We ran r²SCAN+U on La2MgCrO6 (C2/m) and found that its La-site V_zz is 11.0 ×10²¹ V/m², its lanthanum electric field gradient (EFG) asymmetry parameter is 0.94, its magnitude of C_Q(La) is 54.8 MHz, its highest ν_NQR(La) is 10.6 MHz, its Mg-site V_zz is 0.23 ×10²¹ V/m² and its magnesium electric field gradient (EFG) asymmetry parameter is 0.86.
We ran DFT (r2SCAN) on CrFeCoSi (F-43m) and found that its interband imaginary permittivity ε″ at 0.5 eV is 48, its interband imaginary permittivity ε″ at 0.75 eV is 37, its interband imaginary permittivity ε″ at 1 eV is 21, its interband imaginary permittivity ε″ at 1.25 eV is 16, its interband imaginary permittivity ε″ at 1.5 eV is 13 and its interband imaginary permittivity ε″ at 2 eV is 22.
When CaPd4In6 (P-6m2) is calculated with DFT (r2SCAN), the volume per atom is 20.8 A^3/atom.
When AlLa2CaN (No. 123) is calculated with r²SCAN+rVV10, the unscreened plasma energy of the conduction electrons is 1.87 eV, the lowest plasmon energy ħω_pl is 11.15 eV, the solar absorptance of an opaque sample is 53 %, the visible light transmittance of a 10 nm film is 29 %, the spectral width of the indefinite-permittivity range is 0.00 eV and the mean imaginary part of the interband dielectric function from 800 to 2500 nm is 19.